HISS run on regular Si-O bond near the interface of SiO2 on the polar faces of 4H-SiC, 1.7 Å into the amorphous SiO2 from interface 1, the Si face, (0001), of 4H-SiC against SiO2, total charge 0, reaction: Si-O + H2 → Si-H + H-O (remark: one path at one site in one model; not checked against measurements) finished: forward energy barrier = 3.24 eV, back-reaction barrier, Eb,rev = 1.35 eV, reaction energy ΔEr (EFS − EIS) = 1.89 eV
DFT-HSE06 run on an O vacancy near the interface of amorphous SiO2 on amorphous InGaZnO4 (model 2), 5.4 Å into the amorphous SiO2 from interface 1, total charge 0, reaction: Si-Si + a free H atom → Si• + H-Si, or a bridge of H (remark: one path at one site in one model; the start was held apart, and is no minimum; a doubtful saddle; no saddle lies above both ends; not checked against measurements) finished: forward energy barrier = 0.00 eV
r2SCAN+rVV10 run on a Si dangling bond (backed by two O and one Si) near the interface of SiO2 on Si(110), 1.4 Å into the amorphous SiO2 from interface 1, total charge 0, reaction: Si• + NH3 → Si-NH2 + H (remark: one path at one site in one model; the released atom ends up bonded, not free; an end point may not be fully relaxed; more than one step, with one saddle converged; not checked against measurements) finished: forward energy barrier = 0.20 eV